Compound & Space group & Case & Method & Vibrational energy ħω of Ar in the fixed host (lowest of three modes) [meV] & Vibrational energy ħω of Ar in the fixed host (middle of three modes) [meV] & Vibrational energy ħω of Ar in the fixed host (highest of three modes) [meV] \\
\hline
TiSi2 & Cmcm, #63 & Ar at a vacancy trap on the Si sublattice, lowest-energy Si site, Ar coordinated by 4 Ti and 8 Si & DFT-r2SCAN & 19 & 30 & 30 \\